Relaxed structures from a DFT study of N on O's site near the interface of amorphous HfO2 on amorphous InGaZn4O7

They can include metastable forms and reference structures, such as a clean host or a free molecule. Learned potentials proposed many of the starting structures, and made any amorphous part.

A periodic cell (Ga22Hf80In22NO313Zn88, charge +2, net moment 1 μB), relaxed in HSE06:
526
Lattice="11 11 0 -11 11 0 0 0 26.5684" pbc="T T T"
O -9.7 11.383 0.013
O 4.381 8.642 0.202
O -6.63 8.667 0.188
O 0.097 6.817 0.274
O 0.006 18.066 0.522
O 2.971 6.445 0.68
O -3.813 8.91 0.709
Zn -5.556 12.793 0.744
O 3.024 17.442 0.706
O 6.814 8.897 0.908
O -0.997 9.165 0.87
In 1.549 13.398 0.892
O -1.23 20.394 0.921
In 1.409 2.218 1.032
Zn -3.644 6.959 0.967
Zn 0.211 10.677 1.073
Zn -3.649 17.989 1.101
O -4.802 5.475 1.328
O -4.832 16.367 1.328
Zn 5.952 12.757 1.434
Zn 0.353 21.415 1.426
O 1.275 4.257 1.532
Zn 2.856 8.312 1.519
O 5.211 10.944 1.547
O -5.843 10.983 1.526
O 1.315 15.375 1.485
O 1.911 9.923 1.603
In 8.042 10.447 1.577
Zn -7.982 8.27 1.652
Zn -0.58 7.351 1.943
Zn 4.464 6.017 1.951
O -0.008 12.454 2.06
Zn 4.474 16.912 2.071
O -0.15 1.388 2.205
O -9.065 9.69 2.195
Zn 3.384 10.998 2.228
Zn -0.819 18.741 2.185
In -2.551 9.51 2.27
O 7.837 12.353 2.361
Zn 5.574 9.065 2.501
Zn -7.581 10.905 2.456
O -2.74 11.653 2.525
O 2.713 12.81 2.509
O -2.424 7.179 2.559
O -8.299 12.734 2.598
O -5.319 13.533 2.595
O 5.436 14.193 2.588
Zn -4.108 15.066 2.623
Zn -4.032 4.29 2.715
O -2.15 14.793 2.698
O -2.068 4.054 2.785
Ga -1.622 13.065 2.812
O -2.55 18.059 2.756
Ga -1.689 2.275 2.889
O 4.242 7.743 2.903
Zn -4.64 11.612 3.043
O -6.754 7.612 3.054
Zn 1.506 5.071 3.216
Zn 1.478 16.043 3.243
O 3.533 5.299 3.557
O 0.16 6.504 3.592
O 7.09 9.849 3.568
Zn 1.07 12.751 3.75
In -7.185 14.139 3.695
O 3.457 16.271 3.663
O 0.114 17.398 3.659
O -3.98 9.699 3.823
In 3.797 14.129 3.78
Zn 1.002 1.801 3.854
Zn -5.671 8.881 3.932
O -0.771 20.079 3.94
O -0.901 9.229 3.996
In -1.996 5.746 4.144
O 4.045 10.543 4.072
In -1.99 16.508 4.085
O -6.874 10.439 4.266
O 1.73 3.506 4.435
Zn 8.237 8.551 4.417
Zn 5.862 11.159 4.402
O 2.159 8.332 4.547
O 1.766 14.428 4.49
O -3.983 15.792 4.494
O -1.044 1.817 4.622
O -3.928 4.923 4.621
Ga 3.584 6.967 4.617
O -0.934 12.845 4.59
Ga 0.348 8.003 4.695
O 2.167 19.229 4.728
Zn 10.155 10.86 4.787
Ga 3.514 17.841 4.767
Ga 0.372 18.859 4.782
Zn -0.804 10.953 4.87
O 1.324 11.25 5.146
O 5.109 13.051 5.059
Zn -2.805 8.961 5.189
Ga -8.297 9.929 5.244
Ga 2.77 9.97 5.188
O -9.72 11.229 5.165
O -6.159 13.373 5.239
Zn 6.423 14.376 5.517
O 5.04 7.412 5.644
O -5.907 7.494 5.62
Zn -4.63 14.39 5.611
O -2.725 7.158 5.729
O -2.745 18.063 5.655
O -0.926 4.975 5.843
O -0.945 15.898 5.841
Zn 1.089 4.653 5.909
Zn 1.067 15.621 5.923
Zn -4.514 17.151 5.925
Zn -1.394 3.069 6.145
Zn -4.49 6.151 6.138
O 2.458 6.074 6.189
O 8.915 10.35 6.168
Zn -1.392 14.011 6.163
O -2.068 10.406 6.28
O 2.46 17.008 6.277
O 6.053 10.821 6.395
O 0.09 7.909 6.515
O -4.968 10.785 6.605
O 0.066 18.847 6.597
Ga 1.208 1.314 6.704
Zn 5.393 8.956 6.749
Zn -6.317 12.158 6.658
Ga 1.244 12.363 6.664
Zn 4.726 12.276 6.776
O -3.202 13.415 6.764
O 7.795 13.419 6.77
O 0.512 2.984 6.939
Zn -5.706 9.013 6.897
O 3.296 9.433 6.906
O 5.393 15.554 6.904
O -7.752 9.396 6.977
Ga -3.348 11.529 7.037
Ga 7.727 11.49 6.964
O 0.521 13.999 6.982
O -5.499 15.701 6.975
In -1.534 17.499 7.332
In -1.495 6.54 7.361
O -8.122 12.052 7.427
O 2.904 12.092 7.404
Zn -0.777 20.517 7.425
Zn 3.757 5.311 7.493
Zn 2.027 7.673 7.499
Zn -0.607 9.537 7.508
Zn 3.726 16.236 7.594
Zn 1.975 18.652 7.601
O 0.088 0.297 7.742
O 0.112 11.361 7.712
O -3.325 5.5 8.024
O -3.177 16.411 8.178
O -4.635 8.283 8.4
O 6.356 8.302 8.353
In 6.617 14.652 8.437
Ga -8.352 10.427 8.526
Ga 2.669 10.442 8.474
O -5.719 13.026 8.463
O 5.259 13.031 8.505
In -4.385 14.661 8.478
Zn 0.696 3.875 8.739
O -0.267 5.562 8.746
O 3.451 6.915 8.843
O -1.571 8.355 8.776
O 1.363 9.127 8.756
O -3.222 11.286 8.837
O 7.691 11.254 8.77
Zn 0.67 14.899 8.774
O -0.228 16.61 8.752
O -1.62 19.361 8.787
O 2.661 4.146 8.865
O 2.644 15.131 8.937
O 3.474 17.889 8.881
O 1.392 20.09 8.868
Zn -7.618 13.338 9.157
Zn 3.344 13.332 9.22
Ga 0.252 0.914 9.475
Zn -6.361 8.328 9.535
Zn 4.65 8.332 9.451
Ga 0.255 11.936 9.462
In -4.237 6.45 9.635
O -6.809 10.222 9.626
O 4.19 10.227 9.596
Zn -5.258 11.526 9.582
Zn 5.739 11.53 9.617
In -4.218 17.449 9.614
O -0.285 2.597 9.816
In -3.269 9.344 9.813
In 7.699 9.336 9.812
O 2.064 11.763 9.827
O -0.279 13.603 9.846
O -8.948 11.767 9.85
O -5.646 15.926 10.049
O 5.356 15.906 10.036
In -0.103 19.937 10.342
In 3.309 5.514 10.437
In -0.03 8.943 10.364
O -0.827 10.863 10.422
O 10.103 10.885 10.409
Zn 8.247 12.349 10.438
O 7.37 14.128 10.415
Ga -0.703 5.928 10.468
Zn -2.794 12.368 10.496
O -3.647 14.139 10.471
In 3.314 16.509 10.493
Ga -0.729 16.93 10.468
O 6.073 7.989 10.848
O -2.548 6.133 10.888
O -4.929 7.975 10.893
O -2.558 17.149 10.933
O -6.931 13.097 11.027
O 0.546 7.117 11.092
O -4.133 10.966 11.103
O 6.887 10.984 11.099
O 4.081 13.084 11.053
O 0.49 18.134 11.132
Zn -5.447 14.36 11.372
Zn 5.571 14.352 11.37
O -2.062 8.876 11.502
In -7.67 10.996 11.542
In 3.331 10.982 11.533
O -2.089 19.89 11.516
Zn -2.567 4.28 11.629
O -0.575 4.566 11.72
Zn -2.582 15.299 11.666
O -0.585 15.564 11.726
Zn -0.24 2.64 11.765
Zn -0.246 13.64 11.795
O -9.41 9.822 11.946
O 1.604 9.795 11.925
O 2.295 4.617 12.055
O 3.722 6.907 12.064
O 2.294 15.609 12.093
O 3.699 17.93 12.077
Zn 2.085 7.957 12.199
Zn -1.584 10.633 12.248
Zn 2.046 18.975 12.177
Zn 9.397 10.646 12.252
O -1.928 12.604 12.311
O 9.068 12.625 12.286
Zn -8.257 13.691 12.374
Zn 2.739 13.677 12.399
Ga 5.177 7.951 12.544
Zn -2.707 7.399 12.553
Ga -5.844 7.962 12.585
O -6.312 9.74 12.606
O 4.692 9.728 12.586
Zn -2.709 18.401 12.572
Zn -4.652 10.788 12.949
Zn 6.343 10.793 12.942
O 1.02 1.84 12.952
O 1.016 12.845 12.988
Zn 0.558 5.476 13.07
Zn 0.523 16.487 13.08
O -5.864 15.014 13.174
O 5.131 15.031 13.169
O 6.519 7.039 13.438
O -4.467 7.053 13.437
O -7.285 11.947 13.459
O 3.71 11.942 13.455
O -2.833 4.131 13.552
Zn 3.482 5.126 13.596
O -2.829 15.114 13.592
Zn 3.465 16.118 13.64
Zn -9.966 10.87 13.679
Zn 1.035 10.883 13.701
O 1.389 7.139 13.796
O -4.471 12.619 13.792
O 6.519 12.636 13.768
Ga 8.24 13.301 13.837
O 1.38 18.144 13.792
O -1.456 6.69 13.891
O -0.805 9.992 13.884
Ga -2.751 13.284 13.867
O -1.462 17.678 13.909
O -0.818 20.989 13.882
Zn -4.52 5.113 13.96
Zn -4.532 16.091 13.993
Zn -0.253 8.148 14.344
O -3.853 9.609 14.304
O 7.125 9.598 14.283
Zn -0.267 19.144 14.329
O 2.94 3.211 14.384
O 2.947 14.213 14.409
O -0.086 4.289 14.63
Zn -6.94 10.279 14.623
Zn 4.047 10.26 14.605
O -6.505 8.223 14.747
Hf -6.208 13.24 14.67
Hf 4.788 13.246 14.671
O -0.09 15.288 14.652
O 4.483 8.224 14.758
Hf 1.112 2.699 14.939
O -8.835 9.749 14.902
O 2.153 9.735 14.907
Hf 1.126 13.723 14.988
O -1.734 12.538 15.199
O 9.272 12.547 15.153
Hf -1.726 5.29 15.342
O 3.106 5.764 15.408
Hf -2.273 10.345 15.383
Hf 8.7 10.334 15.354
Hf -1.745 16.273 15.361
O 3.071 16.776 15.448
Hf 2.557 18.739 15.425
Hf 2.562 7.715 15.455
Hf 6.46 7.847 15.54
Hf -4.502 7.873 15.526
O -3.745 5.924 15.609
O -10.07 11.877 15.585
O 0.96 11.895 15.606
O -3.761 16.906 15.626
O -6.233 11.708 16.036
O 4.735 11.709 16.009
O -5.907 14.781 16.019
O 5.084 14.793 16.036
O -2.539 8.368 16.124
O -2.57 19.366 16.112
O -2.829 3.797 16.206
O 0.632 7.941 16.176
O 0.618 18.989 16.164
O -2.827 14.785 16.265
O 7.501 11.48 16.519
O -0.747 10.014 16.599
O -3.462 11.451 16.605
O -0.804 21.027 16.619
O 1.803 3.312 16.763
Hf -9.737 10.29 16.844
O 1.806 14.354 16.824
Hf 1.299 10.319 16.866
O -5.653 6.575 16.997
O 5.368 6.59 17.047
O -5.144 9.112 17.025
O 5.83 9.115 17.019
Hf 3.375 4.601 17.064
O -1.204 6.051 17.149
Hf 3.362 15.665 17.126
O -1.202 17.053 17.146
O -8.134 8.789 17.202
O 2.874 8.806 17.216
Hf -2.291 13.089 17.229
Hf 8.717 13.084 17.154
Hf -4.449 4.73 17.316
Hf -4.432 15.723 17.386
Hf -0.953 19.067 17.44
Hf -0.904 8.076 17.471
Hf 5.814 11.063 17.635
Hf -5.169 11.073 17.692
O -0.781 3.507 17.98
O -9.09 11.708 18.054
O 1.925 11.746 18.079
O -0.778 14.531 18.08
O 2.946 6.22 18.216
Hf -6.552 7.95 18.169
Hf 4.428 7.945 18.215
O -0.89 1.056 18.275
O -0.879 12.059 18.313
O -3.79 13.831 18.347
O 7.206 13.86 18.255
O 2.95 17.248 18.328
Hf 0.891 2.32 18.451
Hf 0.891 13.341 18.519
O -6.151 15.227 18.475
O 4.868 15.289 18.498
O 0.265 20.423 18.635
O -3.372 5.865 18.729
O 0.266 9.496 18.652
O -3.349 16.784 18.749
O -2.281 8.691 18.91
O -2.279 19.676 18.919
O -6.267 9.872 19.005
O 4.699 9.915 18.981
O 7.442 11.251 18.973
O 2.301 3.781 19.145
Hf -1.489 5.071 19.11
O -3.551 11.264 19.076
O 5.08 12.538 19.21
O 2.305 14.824 19.243
Hf -1.487 16.115 19.187
O 0.372 7.002 19.299
O -5.944 12.458 19.267
O 0.31 17.891 19.362
Hf 9.335 10.615 19.517
Hf -1.65 10.628 19.571
O -5.43 7.355 19.801
O 5.673 7.506 19.839
Hf 1.866 5.71 19.963
Hf -3.377 7.577 20.149
Hf -6.862 14.207 20.066
Hf 4.174 14.284 20.098
Hf 1.829 16.706 20.085
Hf 7.143 12.983 20.195
O -2.422 3.643 20.298
Hf 7.667 7.749 20.339
Hf 1.07 8.806 20.32
Hf -3.833 12.971 20.332
Hf 1.036 19.776 20.343
O 2.855 7.66 20.449
O -2.393 14.649 20.406
O 0.619 2.021 20.477
O -8.631 10.319 20.515
O 2.382 10.373 20.542
Hf 4.329 11.043 20.539
O 0.611 13.035 20.53
O -0.034 4.71 20.558
Hf -6.67 10.943 20.608
O -0.081 15.691 20.736
O 2.714 18.584 20.662
O -1.976 6.401 20.818
O 8.897 12.127 20.773
O -2.04 12.139 20.874
O -2.015 17.431 20.912
O 3.55 5.008 21.009
O -0.15 21.368 21.031
O -0.14 10.386 21.057
O -5.138 14.42 21.09
O 5.91 14.413 21.115
O 3.304 12.726 21.177
O 3.606 16.071 21.195
O -2.656 9.506 21.31
O 8.351 9.541 21.302
O -7.719 12.641 21.264
O 6.142 11.574 21.42
Hf -1.054 2.719 21.455
O -4.866 11.501 21.527
Hf -6.335 7.291 21.639
Hf 4.681 7.579 21.621
Hf -1.001 13.765 21.56
Hf -9.507 11.69 21.791
Hf 1.56 11.736 21.829
O -6.247 9.349 21.851
O -0.073 8.061 21.991
O 4.67 9.569 21.958
O -4.268 7.848 22.059
O -0.063 19.032 22.052
O 1.458 6.037 22.182
O 6.682 8.045 22.207
Hf -0.707 5.908 22.32
O 1.395 16.957 22.309
Hf -0.763 16.915 22.432
O 5.504 5.909 22.566
Hf -4.317 9.877 22.576
O -5.291 5.845 22.743
O -3.198 13.558 22.675
O -0.293 1.252 22.811
Hf -1.154 9.905 22.835
Hf 9.836 9.91 22.825
Hf 6.554 10.159 22.771
O 7.965 13.568 22.756
O -9.299 9.761 22.936
Hf -4.422 15.186 22.882
O -0.556 3.959 23.001
Hf 3.295 5.075 23.017
O 1.651 9.784 22.962
O -0.178 12.19 22.974
O 1.731 14.356 23.034
Hf 6.593 15.028 22.956
O -0.78 14.983 23.2
Hf 3.007 15.747 23.167
O 2.186 3.485 23.344
O -2.719 5.506 23.295
O 3.499 7.29 23.299
O -2.825 16.593 23.345
Hf 1.47 7.785 23.413
O 3.556 18.21 23.368
Hf 1.545 18.749 23.402
O -2.82 10.91 23.585
O 8.274 10.938 23.576
O 4.643 14.494 23.65
O -6.264 14.666 23.621
O -2.261 8.336 23.834
O 2.365 12.051 23.768
O -9.095 12.13 23.88
O -2.18 19.361 23.852
Hf -3.927 7.054 24.03
O -6.3 11.681 24.095
O -0.095 6.745 24.23
Hf 7.118 7.186 24.153
O 5.772 11.652 24.249
Hf 0.283 2.69 24.363
O -0.031 17.78 24.413
O -4.885 8.957 24.458
O 6.032 8.959 24.525
Hf 0.565 13.513 24.507
Hf -3.153 12.653 24.566
Hf -7.509 13.381 24.6
O -0.182 9.577 24.664
Hf 7.874 12.561 24.731
O -0.163 20.712 24.698
O 2.558 5.665 24.88
Hf 4.086 12.893 24.85
O -3.812 14.676 24.948
Zn -1.862 15.256 24.932
O 2.507 16.647 24.927
Hf -9.169 10.424 24.97
Hf 1.86 10.47 24.954
O 7.253 14.626 25.021
Zn -2.103 4.778 25.128
O 5.587 6.256 25.245
O 2.175 8.463 25.22
N -6.916 11.165 25.168
O -1.44 13.141 25.176
O 2.182 19.432 25.24
O -1.292 1.854 25.266
O -5.373 6.218 25.332
Hf -7.119 7.18 25.518
Hf 3.84 7.231 25.518
O -0.344 4.302 25.585
Hf -1.089 7.988 25.567
O 2.392 13.883 25.642
Hf -1.091 19.109 25.641
O 3.681 11.026 25.73
O -0.021 15.164 25.698
O 1.833 3.032 25.776
O -2.68 6.656 25.794
O -2.742 17.962 25.908
O -4.253 11.82 26.043
O 0.81 11.833 26.045
Hf 5.568 10.197 26.117
Zn -5.193 15.492 26.118
O -6.492 14.034 26.249
Hf -5.18 9.974 26.306
Zn 5.873 15.39 26.26
Hf 1.235 5.244 26.369
O 7.304 11.391 26.351
O 5.127 13.589 26.382
Hf 1.155 16.573 26.465
